{"compound": "intermetallic FePt₃Zn₂", "space_group": "#123", "method": "HSE06", "lowest zone-center optical phonon frequency (negative if imaginary) [cm-1]": 77.78}
{"compound": "Cs2TlRhCl6", "space_group": "Fm-3m", "method": "PET-OMAD-S+D3(BJ) (machine-learned potential)", "lowest zone-center optical phonon frequency (negative if imaginary) [cm-1]": 24.95}
{"compound": "FeB2", "space_group": "P6/mmm", "method": "PBEsol", "lowest zone-center optical phonon frequency (negative if imaginary) [cm-1]": 301.5}
{"compound": "SrAu₂GeO₄", "space_group": "#23", "method": "SevenNet-l3i5 (machine-learned potential)", "lowest zone-center optical phonon frequency (negative if imaginary) [cm-1]": 15.63}